Simulation summary

- clean Cu(111), reaction SiH3(NSi2H6) → SiH2(NSi2H6)* + H*, 0.88 nm² cell: r²SCAN+rVV10 Bader atomic charge of the Cu atom taking part in the reaction, at the transition state -0.04 e, Bader atomic charge of the Si atom taking part in the reaction, at the transition state 2.30 e, Bader atomic charge of the H atom taking part in the reaction, at the transition state -0.37 e